Calculated properties

compound  space group  case  observed  method  result
triclinic Cr2GeO5  P-1, #2  -  -  r²SCAN  density ρ 5.07 g/cc; cohesive energy (E_coh) 5.33 eV per atom
tetragonal Sc2In2N3  P4/mmm, #123  -  -  r²SCAN  density ρ 5.99 g/cc; formation energy with respect to competing phases 285 meV atom⁻¹; cohesive energy (E_coh) 4.88 eV per atom; D(EF) 0.09 per eV per atom
cubic Nb  Pm-3n, #223  NSP calculation  Nb (Im-3m): cohesive energy = 721.3 kJ/mol (enthalpy of atomisation); Nb (bcc, Im-3m): density = 8.578 g/cm³ (single crystal)  r²SCAN  density ρ 8.34 g/cc; cohesive energy (E_coh) 6.33 eV per atom; D(EF) 1.29 per eV per atom
NbPd3Te3  Pmmn  -  -  r2SCAN+rVV10  density ρ 8.53 g/cc; formation energy with respect to competing phases 102 meV atom⁻¹; cohesive energy (E_coh) 4.31 eV per atom; D(EF) 0.49 per eV per atom
orthorhombic SrMgGe2  Pnma, #62  -  -  r²SCAN  density ρ 4.45 g/cc; cohesive energy (E_coh) 3.36 eV per atom; D(EF) 0.141 per eV per atom
La2NbO4  I-4m2  -  -  r²SCAN  density ρ 6.14 g/cc; formation energy with respect to competing phases 108 meV atom⁻¹; cohesive energy (E_coh) 6.86 eV per atom; D(EF) 0.09 per eV per atom
orthorhombic CaFeN2  Fdd2, #43  -  -  r²SCAN  density ρ 4.15 g/cc; formation energy with respect to competing phases 114 meV atom⁻¹; cohesive energy (E_coh) 4.64 eV per atom; D(EF) 0.25 per eV per atom
hexagonal Ti2GeN  P63/mmc, #194  -  -  r²SCAN  density ρ 5.94 g/cc; formation energy with respect to competing phases 24 meV atom⁻¹; cohesive energy (E_coh) 5.81 eV per atom; D(EF) 0.50 per eV per atom
Mg3(BO3)2  Pnnm  -  density = 3.1 g/cm³ (kotoite)  r²SCAN  density ρ 3.10 g/cc; formation energy with respect to competing phases -11 meV atom⁻¹; cohesive energy (E_coh) 6.03 eV per atom
monoclinic Pd2AuGaO5  C2/m, #12  -  -  r2SCAN+rVV10  density ρ 8.94 g/cc; formation energy with respect to competing phases 34 meV atom⁻¹; cohesive energy (E_coh) 4.24 eV per atom; D(EF) 0.24 per eV per atom
cubic Fe4GaS8  F-43m, #216  -  -  PBEsol  density ρ 4.61 g/cc; formation energy with respect to competing phases 153 meV atom⁻¹; D(EF) 0.60 per eV per atom
trigonal LiMnOs3  P-3m1, #164  -  -  r²SCAN  density ρ 14.44 g/cc
orthorhombic RbNdTa2O6  Pmma, #51  -  -  r2SCAN+rVV10  density ρ 8.79 g/cc; formation energy with respect to competing phases 104 meV atom⁻¹; D(EF) 0.32 per eV per atom
monoclinic La2Co2Ru  C2/m, #12  -  -  r²SCAN  density ρ 7.42 g/cc; formation energy with respect to competing phases 292 meV atom⁻¹; cohesive energy (E_coh) 4.62 eV per atom; D(EF) 0.58 per eV per atom
Sr3CaH6F2  F-43m  -  -  r²SCAN  density ρ 3.06 g/cc; formation energy with respect to competing phases 34 meV atom⁻¹; cohesive energy (E_coh) 3.46 eV per atom
triclinic Zr3MoN5  P-1, #2  -  -  r2SCAN+rVV10  density ρ 7.00 g/cc; formation energy with respect to competing phases 26 meV atom⁻¹; cohesive energy (E_coh) 6.90 eV per atom; D(EF) 0.06 per eV per atom